DFT results

With r2SCAN+rVV10, we obtain for the etch step (*Si)2(*SiF)Si• + PF5(g) → (*Si)2(*SiF)SiF + PF4(g) (the dangling bond taking F from PF5) on mono-F-terminated Si(100)-(2×1) (one F bonded to each dimer atom) (lateral cell area of 1.18 nm²) (remark: its electronic state is in doubt; the path was followed in a higher electronic state) a ZPE correction to the activation energy from the adsorbed state of 0.00 eV.